Calculations on half-Heusler TiCoSb (biaxial ε$_∥$ = +2.4%, (001) plane) with GW (G0W0 from PBE) yield a calculated direct gap E$_g$,dir of 1.964 eV. Calculations on zinc-blende AlP (#216) (biaxial ε$_∥$ = -1.6%, (110) plane) with LDA yield a calculated direct gap E$_g$,dir of 3.265 eV. Experiment gives unstrained AlP (zincblende, F-43m) a smallest direct gap of 3.63 eV (at zone centre, extrapolated to 0 K).